DFT results

r²SCAN predicts that Na2Al2Ti3O9 (No. 164) has a largest site-resolved magnetic moment of 0.45 μ_B, a saturation magnetization of 0.12 T and a min(E_non-FM) − EFM of 0.0 meV per magnetic atom.
r²SCAN gives Gd2AuGe6 (No. 12) a largest site-resolved magnetic moment of 7.09 μ_B, a saturation magnetization of 0.00 T, an abs(P(EF)) of 0.0 % and a min(E_non-FM) − EFM of -7 meV per magnetic atom.
r2SCAN+rVV10 predicts that TiMn5Ga3Sn (No. 8) has a largest site-resolved magnetic moment of 3.64 μ_B, a saturation magnetization of 1.21 T, an abs(P(EF)) of 20 % and a min(E_non-FM) − EFM of 55 meV per magnetic atom.
r²SCAN gives HfMn6Ga6 (No. 38) a largest site-resolved magnetic moment of 3.23 μ_B, a saturation magnetization of 0.00 T, an abs(P(EF)) of 0.0 % and a min(E_non-FM) − EFM of -99.2 meV per magnetic atom.
GGA-PBE gives gadolinium oxide fluoride (No. 62) a largest site-resolved magnetic moment of 6.80 μ_B, a saturation magnetization of 0.00 T and a min(E_non-FM) − EFM of -4 meV per magnetic atom.
r2SCAN+U predicts that Ag2FeO3 (No. 12) has a largest site-resolved magnetic moment of 3.98 μ_B, a saturation magnetization of 0.00 T and a min(E_non-FM) − EFM of -26 meV per magnetic atom.
Experimentally, EuTe (NaCl type, Fm-3m) has an ordered moment of 6.94 μB (for Eu, extrapolated to 0 K). r2SCAN+D3 predicts that europium monotelluride (No. 194) has a largest site-resolved magnetic moment of 6.91 μ_B, a saturation magnetization of 0.95 T, an abs(P(EF)) of 100 % and a min(E_non-FM) − EFM of 5 meV per magnetic atom.
r²SCAN predicts that Cs2Cr7S8 (No. 12) has a largest site-resolved magnetic moment of 3.44 μ_B, a saturation magnetization of 0.32 T and a min(E_non-FM) − EFM of -179 meV per magnetic atom.
r2SCAN+rVV10 gives Cs2CrPS5 (P21/m) a largest site-resolved magnetic moment of 2.68 μ_B, a saturation magnetization of 0.00 T and a min(E_non-FM) − EFM of -5 meV per magnetic atom.
r2SCAN+U gives NiThO3 (No. 221) a largest site-resolved magnetic moment of 1.55 μ_B, a saturation magnetization of 0.00 T and a min(E_non-FM) − EFM of -256 meV per magnetic atom.
r²SCAN gives FeAu(CO3)2 (No. 2) a largest site-resolved magnetic moment of 3.90 μ_B, a saturation magnetization of 0.00 T and a min(E_non-FM) − EFM of -33 meV per magnetic atom.
r2SCAN+U+rVV10 gives NaMnSi2O6 (C2/c) a largest site-resolved magnetic moment of 3.33 μ_B, a saturation magnetization of 0.44 T and a min(E_non-FM) − EFM of 1 meV per magnetic atom.
r²SCAN predicts that Fe4Pt (No. 87) has a largest site-resolved magnetic moment of 2.96 μ_B, a saturation magnetization of 2.20 T, an abs(P(EF)) of 55 % and a min(E_non-FM) − EFM of 103 meV per magnetic atom.
GGA-PBE gives CrGeWO6 (P42nm) a largest site-resolved magnetic moment of 2.14 μ_B, a saturation magnetization of 0.00 T and a min(E_non-FM) − EFM of -59 meV per magnetic atom.
r2SCAN+U predicts that Cd2VTcO6 (P21/c) has a largest site-resolved magnetic moment of 1.60 μ_B, a saturation magnetization of 0.00 T and a min(E_non-FM) − EFM of -31 meV per magnetic atom.
r²SCAN gives TaRh3B (No. 221) a largest site-resolved magnetic moment of 0.40 μ_B, a saturation magnetization of 0.00 T, an abs(P(EF)) of 0.0 % and a min(E_non-FM) − EFM of -4.2 meV per magnetic atom.